Calculated properties

According to rev-vdW-DF2//r²SCAN+rVV10, the reaction Ir(acac)3 → Ir(acac)2* + acac* (Ir(acac)3 = tris(acetylacetonato)iridium) on Ru (0001), bare (cell footprint 1.57 nm²) (remark: r2SCAN+rVV10 missed its lab check on barriers) has a transition-state energy relative to the separated reactants of -2.21 eV. At the ωB97M-V//r²SCAN+rVV10 level, the reaction [C8H17S]* + Hf(NMe2)4 → NMe2* + [C8H17S]Hf(NMe2)3 (Hf(NMe2)4 = tetrakis(dimethylamido)hafnium) at a full inhibitor layer of 1-octanethiol (bound by OctSH + OH* → C8H17S* + H2O; 4.2 per nm²) on a-HfO₂ (6.7 OH/nm²) (cell footprint 1.19 nm²) (remark: not checked against measurements; a higher saddle may lie on the way; from a constrained structure, not a true saddle; one patch of a glass that a learned potential made) shows a transition-state energy relative to the separated reactants of 1.59 eV and a transition-state energy relative to the adsorbed state of 2.35 eV. At the r²SCAN+rVV10 level, the reaction Ru(EtCp)2 → Ru(EtCp)* + EtCp* (Ru(EtCp)2 = bis(ethylcyclopentadienyl)ruthenium) at a full inhibitor layer of 1,3-diisopropylimidazol-2-ylidene (bound by IiPr → IiPr*; 1.3 per nm²), less one molecule per cell, on Cu (111), bare (cell footprint 1.48 nm²) (remark: not checked against measurements) shows a transition-state energy relative to the separated reactants of 0.96 eV, a transition-state energy relative to the adsorbed state of 2.18 eV and an adsorbed-product state energy with respect to the isolated reactants of -0.76 eV. At the r²SCAN+rVV10 level, the reaction C3H7O* + H2 → iPrOH + H* at a full inhibitor layer of isopropanol (bound by iPrOH → C3H7O* + ½ H2; 5.0 per nm²) on bare TiN(100) (1.78 nm² cell) (remark: this method missed its lab check on layers' densities and losses; the reference surface relaxed to a lower form) shows a transition-state energy relative to the separated reactants of 0.69 eV, a largest step barrier relative to a minimum on the path of 0.64 eV, an adsorbed-product state energy with respect to the isolated reactants of 0.64 eV, an E(separated products) − E(separated reactants) of 1.73 eV and an E_des of the gaseous product of 1.09 eV. At the rev-vdW-DF2//r²SCAN+rVV10 level, the reaction [C6H6N]* + HfCp2Cl2 → Cl* + [C6H6N]Hf(C5H5)2Cl* (HfCp2Cl2 = dichlorobis(cyclopentadienyl)hafnium) at a full inhibitor layer of aniline (bound by aniline → C6H6N* + ½ H2; 2.7 per nm²), less one molecule per cell, on W (110), bare (cell footprint 1.48 nm²) (remark: not checked against measurements; from a constrained structure, not a true saddle) shows a transition-state energy relative to the separated reactants of 0.40 eV and a transition-state energy relative to the adsorbed state of 1.63 eV.